Computed values

With r²SCAN, we obtain for ZnHgS2 (Pna21) (+2% biaxial strain in (001), no Poisson relaxation) a calculated band gap of 1.01 eV.

Calculations on ZnCd3S3Te (P3m1) (+3% biaxial strain in (0001), no Poisson relaxation) with GGA-PBEsol yield a calculated band gap of 0.00 eV.